Relaxed structures from a DFT study of randomly placed Cl atoms on Rh sites in RhAl (Pm-3m); 11.8 per 100 lattice sites, or 24% of the Rh sites

They can include metastable forms, forms that only their symmetry keeps from distorting, and reference structures, such as a clean host or a free molecule. Many lattices were held, and may come from another functional. Learned potentials proposed many of the starting structures, and made any amorphous part.

A periodic cell (106 Al, 25 Cl and 81 Rh atoms), relaxed in PBEsol with the lattice free:
212
Lattice="0.0679 -11.9959 6.0112 3.8879 -6.4337 -12.8627 15.6154 2.6762 2.5289" pbc="T T T"
Al 11.533 -5.215 -11.458
Rh 4.296 -6.307 -10.514
Rh 7.03 -9.647 -10.176
Rh 7.11 -6.791 -10.238
Rh 9.933 -6.589 -9.892
Rh 15.564 -6.602 -9.66
Rh 12.737 -6.549 -9.661
Rh 9.775 -9.404 -9.569
Rh 15.729 -3.681 -9.457
Al 5.311 -8.139 -9.098
Al 5.217 -4.521 -9.051
Al 5.423 -11.079 -9.002
Al 8.324 -5.227 -8.549
Al 8.249 -10.891 -8.266
Rh 3.335 -9.662 -8.332
Al 8.251 -7.962 -8.285
Al 11.175 -4.979 -8.229
Al 14.042 -5.045 -8.218
Al 14.175 -8.056 -8.072
Al 11.136 -7.905 -8.075
Al 11.095 -10.857 -7.968
Al 18.391 -8.256 -7.736
Rh 4.282 -15.979 -7.35
Al 18.298 -5.26 -7.277
Rh 7.194 -15.617 -7.249
Rh 6.854 -12.608 -7.12
Cl 5.408 -5.629 -6.97
Cl 16.441 -3.966 -7.004
Cl 12.984 -13.771 -6.925
Cl 6.168 -8.553 -6.875
Rh 15.475 -6.469 -6.811
Cl 4.546 -11.448 -6.737
Rh 9.616 -6.384 -6.658
Rh 12.656 -9.39 -6.563
Rh 12.59 -6.399 -6.634
Rh 12.691 -3.466 -6.617
Rh 9.613 -9.329 -6.509
Rh 9.539 -12.14 -6.429
Cl 7.056 -3.256 -6.441
Cl 3.43 -7.791 -6.275
Al 5.925 -17.276 -5.989
Al 8.799 -17.32 -5.776
Al 8.754 -14.412 -5.776
Al 17.887 -9.996 -5.57
Al 14.514 -10.52 -5.474
Cl 4.155 -3.132 -5.514
Cl 3.859 -14.366 -5.435
Al 7.803 -10.695 -5.277
Al 14.265 -1.952 -5.281
Cl 17.633 -12.516 -5.187
Al 14.141 -7.839 -5.19
Al 14.099 -5.012 -5.179
Al 11.11 -4.85 -5.167
Al 6.124 -13.88 -5.105
Al 11.291 -13.757 -5.147
Al 11.266 -10.911 -5.09
Al 11.171 -7.889 -5.096
Al 11.224 -1.94 -5.146
Al 8.213 -7.784 -5.004
Al 16.744 -7.374 -4.954
Al 8.366 -4.881 -4.974
Cl 14.672 -12.729 -4.867
Al 5.632 -4.764 -4.816
Al 4.909 -10.743 -4.573
Al 5.162 -7.827 -4.649
Rh 7.262 -15.95 -4.36
Cl 17.507 -2.448 -4.446
Rh 10.081 -15.771 -4.205
Cl 3.592 -5.557 -4.081
Cl 16.214 -5.102 -4.126
Cl 8.808 -12.504 -3.895
Rh 15.938 -9.331 -3.804
Rh 12.775 -15.548 -3.663
Al 18.265 -15.43 -3.692
Rh 12.806 -9.416 -3.666
Rh 12.779 -3.449 -3.663
Rh 12.677 -12.391 -3.554
Rh 12.7 -6.398 -3.629
Rh 9.727 -9.321 -3.541
Rh 9.788 -6.33 -3.507
Rh 9.76 -3.343 -3.517
Rh 6.671 -9.281 -3.402
Rh 6.819 -6.346 -3.45
Al 16.416 -13.332 -3.309
Rh 3.291 -12.124 -3.265
Rh 6.419 -12.117 -3.264
Rh 3.472 -9.234 -3.233
Rh 6.816 -3.363 -3.13
Al 7.396 -14.305 -2.696
Al 11.506 -13.998 -2.256
Al 14.346 -10.899 -2.292
Al 17.335 -10.76 -2.325
Al 14.434 -7.874 -2.321
Al 17.164 -2.201 -2.265
Al 14.4 -2.086 -2.279
Al 17.465 -7.981 -2.195
Al 11.347 -1.91 -2.154
Al 14.219 -14.092 -2.125
Al 11.184 -10.969 -2.142
Al 11.312 -7.941 -2.125
Al 11.368 -4.875 -2.069
Al 14.25 -4.896 -2.115
Al 2.136 -1.929 -2.063
Al 8.302 -7.845 -1.979
Al 17.462 -5.106 -2.019
Al 4.892 -13.475 -1.919
Al 8.149 -10.767 -1.887
Al 5.095 -7.704 -1.854
Al 8.417 -4.841 -1.864
Rh 3.422 -15.381 -1.788
Al 1.964 -10.683 -1.761
Al 2.05 -7.664 -1.761
Al 1.987 -4.816 -1.766
Al 5.059 -2.02 -1.811
Al 5.05 -10.662 -1.739
Al 5.223 -4.757 -1.699
Al 8.334 -1.946 -1.653
Cl 9.43 -14.28 -1.56
Al 18.304 -13.719 -1.331
Rh 15.881 -12.405 -1.069
Rh 16.058 -0.633 -0.888
Rh 15.905 -9.423 -0.798
Rh 12.804 -12.473 -0.666
Rh 12.902 -9.517 -0.734
Rh 12.977 -6.546 -0.734
Rh 15.992 -6.527 -0.689
Rh 15.931 -3.614 -0.737
Rh 9.841 -9.36 -0.567
Rh 0.629 -0.406 -0.634
Rh 6.798 -6.418 -0.534
Rh 9.939 -6.372 -0.539
Rh 10.082 -3.364 -0.491
Rh 3.522 -0.38 -0.493
Rh 9.667 -12.23 -0.399
Rh 6.694 -9.224 -0.419
Rh 3.461 -3.341 -0.353
Rh 6.588 -12.185 -0.318
Rh 3.466 -12.135 -0.308
Rh 3.576 -9.123 -0.303
Rh 3.63 -6.209 -0.25
Rh 6.376 -0.502 -0.158
Rh 9.157 -0.392 0.162
Al 17.406 -10.965 0.584
Al 14.683 0.942 0.556
Al 14.469 -11.046 0.692
Al 14.513 -8.059 0.74
Al 11.531 -8.06 0.806
Al 14.56 -5.094 0.811
Cl 6.902 -4.5 0.817
Al 14.714 -2.113 0.765
Cl 12.636 0.001 0.836
Al 11.415 -10.967 0.863
Al 11.696 -5.163 0.864
Cl 12.357 -2.919 0.918
Al 8.265 -10.799 1.046
Al 8.404 -7.794 0.972
Al 1.867 -1.767 1.025
Al 2.021 -13.766 1.079
Al 5.076 -10.674 1.12
Al 1.761 -4.776 1.149
Al 2.089 -10.676 1.161
Al 2.018 -7.695 1.197
Al 5.178 -7.67 1.189
Al 4.789 -1.79 1.263
Al 8.164 -13.661 1.387
Al 4.689 -4.657 1.446
Al 9.131 -4.538 1.513
Al 5.45 -13.388 1.574
Al 7.536 -1.75 1.634
Al 10.333 1.364 1.722
Al 10.239 -1.834 1.838
Rh 16.125 -0.575 2.026
Rh 15.987 -12.532 2.104
Rh 13.061 -9.587 2.222
Rh 16.078 -9.54 2.157
Rh 13.193 -6.623 2.216
Rh 16.152 -6.561 2.232
Rh 16.095 -3.639 2.196
Rh 12.981 -12.529 2.343
Rh 10.26 -6.567 2.315
Rh 9.962 -9.475 2.395
Rh 6.83 -9.232 2.36
Rh 10.027 -12.402 2.474
Rh 3.504 -12.217 2.596
Rh 0.593 -9.329 2.577
Rh 3.663 -9.085 2.675
Rh 0.278 -6.428 2.671
Rh 3.285 -6.161 2.772
Cl 6.982 -6.32 3.488
Rh 8.761 -2.995 3.455
Cl 14.206 -0.116 3.54
Cl 6.803 -11.57 3.562
Al 14.602 -11.123 3.663
Al 14.641 -8.013 3.685
Al 14.549 -5.13 3.703
Al 11.702 -7.955 3.789
Al 8.74 -7.876 3.77
Al 11.631 -10.969 3.852
Al 2.043 -10.764 4.041
Al 10.152 -4.854 4.056
Cl 12.514 -2.534 4.109
Al 8.944 -10.979 4.183
Al 4.789 -10.645 4.196
Al 1.749 -7.771 4.194
Al 4.726 -7.386 4.406
Cl 6.781 -8.945 4.888
Rh 16.186 -9.658 5.027
Rh 13.275 -9.459 5.077
Rh 10.428 -9.466 5.39
Cl 11.868 -5.165 5.478
Al 14.807 -8.218 6.47
Al 12.091 -8.768 7.095

A periodic cell (106 Al, 25 Cl and 81 Rh atoms), relaxed in PBEsol with the lattice free:
212
Lattice="-3.0458 12.312 6.1959 3.059 -6.0669 12.2197 15.2725 3.0754 0.0266" pbc="T T T"
Cl -0.087 0.833 0.778
Al 4.713 1.464 1.474
Al 7.687 1.464 1.47
Al 1.926 1.563 1.529
Al 7.586 4.54 1.532
Al 10.556 4.478 1.468
Al 13.165 4.629 1.538
Al 10.557 1.556 1.619
Cl 14.516 6.127 2.837
Rh 3.221 -0.056 2.925
Rh 12.148 2.956 2.883
Rh 9.098 6.003 2.908
Rh 6.245 -0.065 2.986
Rh 6.162 2.984 2.95
Rh 3.192 2.934 3.062
Rh 9.104 3.023 3.098
Rh 15.298 2.976 3.181
Rh 6.108 6.089 3.185
Rh 0.09 6.384 3.395
Cl 3.562 6.272 3.52
Cl 12.05 6.912 3.912
Al 1.254 4.398 4.349
Al 4.81 1.401 4.427
Al 1.285 1.756 4.378
Al 7.733 7.522 4.384
Al 1.477 -1.573 4.507
Al 7.659 1.461 4.52
Al 10.564 1.49 4.513
Al 13.873 1.465 4.473
Al 4.725 4.412 4.506
Al 10.681 4.478 4.465
Al 7.728 4.67 4.495
Al 10.977 10.734 4.499
Al 13.676 4.333 4.591
Al 1.486 7.929 4.693
Al -1.456 7.914 4.785
Al 4.676 7.883 4.842
Al 10.386 8.086 4.887
Al 13.759 7.895 5.176
Cl 2.602 0.282 5.628
Cl 8.663 12.996 5.946
Rh 6.268 -0.092 6.041
Rh 9.197 0.026 6.047
Cl 12.327 2.319 5.966
Cl 2.459 5.512 6.024
Rh 12.25 5.663 5.995
Rh 9.28 6.012 6.007
Rh 15.178 0.027 6.105
Rh 9.109 2.987 6.119
Cl 8.942 10.262 6.121
Cl 6.286 11.39 6.15
Rh 0.114 12.276 6.137
Rh 12.153 -0.147 6.248
Rh -0.084 3.045 6.208
Rh 15.427 3.197 6.176
Rh 5.812 6.022 6.186
Rh 3.059 9.304 6.214
Rh 3.092 12.272 6.191
Cl 6.599 3.541 6.256
Rh 0.011 6.333 6.34
Cl 6.859 8.457 6.303
Rh 0.077 9.334 6.281
Rh 12.3 12.454 6.284
Rh 12.287 9.558 6.367
Cl 3.656 2.865 6.501
Cl 3.072 -2.301 6.875
Al 13.52 4.196 7.498
Al 10.728 4.319 7.505
Al 10.482 8.247 7.527
Al 5.069 -1.555 7.63
Al 7.764 -1.626 7.584
Al 5.033 1.419 7.584
Al 7.651 1.562 7.56
Al 10.509 -1.306 7.713
Al 10.602 1.506 7.743
Al 4.448 7.647 7.676
Al 4.596 10.656 7.745
Al -1.434 10.812 7.711
Al 1.606 10.789 7.718
Al 10.696 13.808 7.734
Al 13.646 1.377 7.792
Al 16.335 1.516 7.752
Al 7.829 4.86 7.831
Al -1.426 7.908 7.789
Al 1.545 7.86 7.816
Al 4.48 4.807 7.923
Al 13.699 8.203 7.878
Al 10.787 10.964 7.89
Al 1.345 4.691 7.951
Al 1.166 1.747 8.138
Al 7.975 7.521 8.06
Al 7.725 10.762 8.11
Cl 11.698 6.52 8.227
Cl 3.168 0.365 8.387
Cl 14.394 6.207 8.77
Rh 6.301 -3.085 9.118
Rh 15.153 -0.137 9.137
Rh 9.057 3.11 9.126
Rh 9.273 -3.132 9.185
Rh 6.296 -0.107 9.222
Rh 12.127 0.023 9.239
Rh 15 2.983 9.165
Rh 6.108 6.241 9.198
Cl 8.763 0.319 9.299
Rh 6.03 2.883 9.29
Rh 12.087 3.001 9.273
Rh 0.009 6.43 9.341
Rh 3.143 9.245 9.268
Rh 0.072 9.388 9.329
Rh 6.116 12.291 9.252
Rh 12.293 12.367 9.274
Rh 2.916 3.394 9.352
Rh 2.977 6.346 9.386
Rh 6.14 9.292 9.362
Rh 9.234 9.347 9.416
Rh 9.178 12.34 9.386
Rh 12.282 9.477 9.452
Cl 2.892 -2.275 9.751
Cl 9.568 6.062 9.866
Al 4.315 1.331 10.501
Al 4.734 -4.601 10.608
Al 13.61 -1.553 10.649
Al 16.735 -1.563 10.615
Al 4.589 4.884 10.63
Al 13.644 1.441 10.655
Al 13.749 4.65 10.721
Al 1.32 4.691 10.734
Al 1.742 10.748 10.714
Al 7.76 -1.642 10.754
Al 4.888 -1.453 10.768
Al 10.635 -1.482 10.769
Al 10.707 1.539 10.812
Al 16.473 1.974 10.814
Al 10.879 4.447 10.802
Al 7.587 4.609 10.765
Al 4.661 7.742 10.766
Al 7.607 7.83 10.84
Al 4.704 10.737 10.79
Al 7.616 1.634 10.925
Al 1.484 1.721 10.921
Al 1.512 7.842 10.898
Al 10.819 7.933 10.875
Al 13.764 7.9 10.923
Al 7.659 10.794 10.882
Al 10.67 10.857 10.876
Al 13.828 10.937 10.916
Cl 5.77 3.04 11.773
Rh 15.095 -3.034 12.05
Rh 6.274 -3.141 12.145
Rh 3.435 -2.971 12.059
Rh 15.229 -0.055 12.05
Rh 9.234 -3.105 12.164
Rh 12.13 -3.031 12.249
Rh 6.302 -0.09 12.243
Rh 12.141 -0.018 12.191
Rh 9.236 3.112 12.16
Rh 6.151 6.248 12.237
Rh 12.225 6.201 12.194
Rh 12.187 3.005 12.288
Rh 9.192 6.18 12.261
Rh 0.057 6.284 12.343
Rh 3.233 9.192 12.261
Rh 3.265 0.049 12.387
Rh 9.176 0.005 12.418
Rh 3.16 6.322 12.356
Rh 15.182 6.335 12.392
Rh 9.221 9.209 12.354
Rh 6.23 9.289 12.394
Rh 12.244 9.341 12.385
Cl 3.262 3.834 12.457
Cl 14.55 3.184 12.73
Al 16.907 1.416 13.285
Al 7.688 -1.628 13.685
Al 13.667 1.23 13.708
Al 7.584 1.626 13.713
Al 1.755 1.885 13.703
Al 7.649 4.586 13.716
Al 10.731 4.618 13.682
Al 7.626 7.516 13.724
Al 4.764 -1.523 13.778
Al 10.643 1.553 13.758
Al 10.827 7.608 13.762
Al 1.67 7.733 13.848
Al 4.719 7.719 13.846
Al 1.453 4.784 13.905
Al 13.698 4.954 13.9
Al 13.782 7.822 13.878
Al 10.727 10.792 13.851
Al 13.73 10.772 13.867
Al 4.755 1.402 13.992
Al 4.732 4.826 13.999
Cl 16.189 2.997 14.85
Cl 8.733 9.263 14.829
Rh 9.058 3.025 15.186
Rh 12.224 3.046 15.162
Rh 9.228 6.08 15.178
Rh 6.052 3.24 15.309
Rh 12.272 6.208 15.348
Rh 0.079 6.358 15.307
Rh 12.256 9.205 15.332
Rh 3.152 6.249 15.369
Rh 6.246 6.229 15.395
Rh 3.008 3.293 15.46
Rh 15.292 6.385 15.451
Al 10.655 4.502 16.384
Al 10.385 7.955 16.523
Al 7.622 4.588 16.745
Al 4.638 4.722 16.894
Al 4.71 7.696 16.869
Al 1.555 4.815 16.951
Al 7.738 7.599 16.983
Al 13.972 7.956 16.958

A periodic cell (106 Al, 25 Cl and 81 Rh atoms), relaxed in PBEsol with the lattice free:
212
Lattice="0.0547 -6.4678 12.2623 -9.0563 9.6287 6.0547 -11.8977 -9.4682 -3.0035" pbc="T T T"
Al -10.447 -8.209 -1.582
Rh -11.999 -9.567 -0.167
Rh -9.007 -6.326 -0.062
Rh -5.988 -3.395 0.054
Rh -8.877 -3.164 0.054
Rh -15.061 -5.714 0.187
Cl -11.416 -6.253 0.565
Al -13.712 -7.801 0.667
Al -1.538 0.909 1.127
Al -10.511 -8.355 1.383
Al -1.521 -1.734 1.41
Al -10.473 -4.389 1.496
Al -13.479 -4.24 1.505
Al -13.194 -1.426 1.513
Al -7.558 -4.967 1.587
Al -16.553 -4.313 1.561
Al -4.527 -1.995 1.612
Al -7.381 -1.88 1.642
Al -10.302 -1.482 1.571
Al -6.813 1.403 2.054
Cl -14.923 -0.242 2.647
Cl -13.366 -7.322 2.94
Rh -6.046 3.585 2.873
Rh -8.885 -9.677 2.983
Rh -2.966 -3.435 2.993
Rh -8.922 -3.317 3.046
Rh -11.844 -3.112 2.992
Rh -17.952 -2.748 2.973
Rh -14.971 -2.705 2.984
Rh -2.998 -0.441 3.003
Rh -18.04 0.231 2.958
Cl -12.642 -9.999 3.095
Cl -10.283 -6.913 3.113
Rh -6.018 -6.474 3.071
Rh -14.926 -5.45 3.084
Rh -5.971 -3.538 3.093
Rh -5.819 -0.6 3.145
Rh -8.692 -0.254 3.153
Rh -11.697 -0.179 3.22
Al -4.562 1.575 3.711
Al -7.813 2.353 4.257
Al -1.545 -1.848 4.392
Al -13.605 1.599 4.37
Al -7.472 5.095 4.448
Al -13.006 -4.927 4.456
Al -19.488 -1.34 4.457
Al -13.53 -1.246 4.534
Al -13.587 4.781 4.541
Al -10.527 5.185 4.499
Al -10.355 -11.039 4.635
Al -7.498 -5 4.588
Al -4.452 -4.975 4.599
Al -16.417 -4.266 4.572
Al -7.419 -1.952 4.584
Al -4.426 -2.02 4.598
Al -10.264 -1.754 4.6
Al -16.512 -1.273 4.564
Al -16.536 1.762 4.572
Al -7.467 -7.949 4.696
Al -10.371 -4.764 4.753
Al -10.177 1.023 4.832
Al -13.391 -11.153 4.878
Al -10.412 -7.979 5.065
Al -13.462 -7.851 5.243
Cl -11.81 2.789 5.328
Cl -6.846 0.568 5.614
Cl -12.642 -3.052 5.837
Cl -4.706 2.393 5.942
Rh -8.966 3.854 5.859
Rh -9.055 6.668 5.893
Rh -14.819 -5.755 5.957
Rh -2.895 -3.464 6.02
Rh -17.97 -2.845 5.981
Rh -15.076 -2.753 6.027
Rh -17.985 0.168 6.022
Rh -12.073 6.41 6.049
Rh -11.845 -12.606 6.115
Rh -8.841 -3.416 6.07
Rh -5.877 -3.422 6.12
Cl -3.813 -0.298 6.087
Rh -15.031 0.211 6.138
Rh -15.122 3.24 6.125
Rh -8.888 -9.508 6.209
Rh -5.982 -6.408 6.173
Rh -12.163 0.086 6.155
Rh -11.846 -9.517 6.334
Rh -8.888 -6.392 6.322
Rh -14.799 -9.623 6.404
Rh -11.85 -6.373 6.364
Rh -9.231 -0.543 6.568
Al -7.201 -1.77 7.406
Cl -7.092 3.066 7.44
Al -7.558 5.341 7.39
Al -16.493 -4.401 7.478
Al -10.446 5.158 7.487
Al -4.467 -8.046 7.647
Al -4.392 -4.838 7.572
Al -1.465 -4.707 7.597
Al -19.28 -4.311 7.582
Al -10.705 -2.131 7.57
Al -19.425 -1.478 7.58
Al -16.434 -1.405 7.621
Al -16.548 1.689 7.634
Al -13.564 1.74 7.558
Al -13.516 4.641 7.573
Al -10.402 -11.023 7.721
Al -13.253 -4.597 7.685
Al -4.372 -1.752 7.738
Al -13.541 -1.37 7.71
Cl -10.207 2.887 7.73
Al -13.278 -11.068 7.76
Al -7.46 -11.062 7.822
Al -16.433 -8.064 7.839
Al -7.351 -7.959 7.781
Al -7.3 -4.99 7.767
Al -10.327 -4.838 7.821
Al -7.514 0.862 7.84
Al -13.195 -7.998 7.878
Al -10.337 -7.919 7.858
Al -10.87 0.675 8.107
Al -4.288 1.595 8.182
Cl -14.876 -6.434 8.35
Rh -2.824 -6.361 8.948
Rh -14.956 -2.98 9.01
Rh -8.996 6.56 9.016
Rh -2.912 -3.295 9.13
Rh -5.881 -3.144 9.138
Rh -20.888 -3.024 9.064
Cl -8.382 -2.809 9.135
Rh -8.861 -12.755 9.193
Rh -5.939 -9.722 9.236
Rh -8.912 -9.56 9.243
Rh -17.889 -3.074 9.182
Rh -15.072 0.184 9.215
Rh -12.096 3.166 9.206
Rh -14.841 -9.463 9.32
Rh -11.876 -9.434 9.342
Rh -8.772 -6.482 9.335
Rh -17.932 -6.291 9.312
Rh -11.963 -3.332 9.313
Rh -5.859 -0.137 9.291
Rh -11.752 -6.359 9.356
Rh -9 -0.036 9.494
Rh -5.77 3.045 9.515
Cl -13.902 -12.934 9.563
Cl -11.18 -12.712 9.861
Cl -12.68 -0.104 9.892
Cl -5.007 -6.429 10.016
Cl -8.668 3.354 10.119
Al -1.171 -5.057 10.33
Al -16.268 -4.811 10.493
Al -16.498 -1.344 10.592
Al -10.573 4.78 10.612
Al -7.434 -8.213 10.741
Al -16.389 -7.757 10.75
Al -13.439 -4.805 10.709
Al -7.516 -4.675 10.677
Al -4.412 -4.316 10.727
Al -10.512 -1.707 10.738
Al -13.655 1.833 10.747
Al -7.436 -11.287 10.786
Al -10.35 -10.8 10.815
Al -4.488 -8.486 10.816
Al -13.35 -7.795 10.779
Al -10.4 -4.756 10.79
Al -19.256 -4.424 10.751
Al -7.368 1.401 10.766
Al -10.538 1.493 10.822
Al -10.282 -7.782 10.885
Al -13.666 -1.972 10.924
Al -4.393 -1.576 10.853
Al -7.418 -1.427 10.884
Al -13.432 -10.743 10.951
Rh -6.009 -2.997 12.109
Rh -12.04 3.058 12.14
Rh -11.808 -9.295 12.234
Rh -14.883 -6.286 12.166
Rh -17.804 -6.165 12.21
Cl -15.735 -3.011 12.158
Rh -8.948 -2.998 12.157
Rh -14.912 -9.214 12.284
Rh -11.98 -6.271 12.3
Cl -6.621 -6.345 12.324
Rh -11.938 -3.167 12.274
Rh -18.093 -2.916 12.327
Rh -12.093 -0.06 12.337
Rh -9.027 -0.037 12.31
Rh -5.952 0.095 12.349
Rh -15.022 0.151 12.285
Cl -3.697 -5.858 12.671
Cl -8.783 3.353 13.082
Cl -8.924 -5.129 13.357
Al -4.245 -3.771 13.527
Al -16.552 -7.805 13.625
Al -19.433 -4.763 13.594
Al -13.687 -4.431 13.569
Al -10.544 -1.495 13.663
Al -7.542 -1.54 13.748
Al -10.611 1.515 13.71
Al -4.48 -1.241 13.842
Al -7.444 1.554 13.761
Al -16.487 -4.704 13.853
Al -13.447 -1.664 13.881
Al -11.082 -4.775 14.052
Rh -9.012 0.156 15.206
Cl -10.001 -3.143 15.266
Rh -12.013 0.015 15.284
Rh -6.055 0.118 15.25
Rh -14.982 -3.175 15.405
Al -7.505 1.734 16.589
Al -10.583 1.704 16.662
Rh -8.994 3.04 18.043
